Q: What does B1WC give for monoclinic ordered NaAgBr1.5I0.5 [C2] (remark: doubtful: it includes the strain energy of another functional's geometry)?
A: The mixing energy relative to Ag4Br3I and Na4Br3I in the I-42m structure is -2.287 meV/atom.